{"compound": "CF2 adsorbed on As-S dimer-terminated GaAs(100)-(2×2)", "system": "molecular adsorbate, areal density 0.78 nm⁻²", "method": "r²SCAN+rVV10", "remark": "at best metastable, as a reacted form is lower in r2SCAN+rVV10; a bond of the surface opens", "minimum C-Ga distance between adsorbate C and surface Ga [Å]": 2.04, "minimum C-As distance between adsorbate C and surface As [Å]": 2.03, "largest change in C–F bond distance upon adsorption [Å]": 0.092}